PBEsol predicts that Ag2GaInS4 in I-4, no. 82 (uniaxial strain ε = -2.4% along [001]) has a calculated Eg^dir of 0.517 eV. PBE0@PBE gives BaHf2O6Sr in P4/mmm, no. 123 a calculated Eg^dir of 6.389 eV.